Computed values

DFT-r2SCAN predicts that an O atom (bonded to 3 In and 1 Zn; 3.69 Å from the defect) at interstitial H (charge -1; as a hydroxyl; nearest metals Ga at 2.4 Å, Zn at 2.6 Å, Ga at 2.6 Å, In at 2.7 Å and In at 2.9 Å) in amorphous InGaZnO4 generated with a cooling rate of 3 K/ps (remark: not checked against measurements; a learned potential made the glass; metals trap two of the electrons, and in HSE06 such forms are almost never as stable as charge +1; includes a lasting rearrangement of the glass; without the cell's charged background, about 0.2 eV higher per unit of positive charge; with the core hole its sign may differ) has an initial-state O 1s core-level shift (CLS) from the mean O binding energy in the defect-free film of -0.07 eV and an initial-state O 1s core-level binding energy shift relative to the same atom in the defect-free structure of 0.09 eV.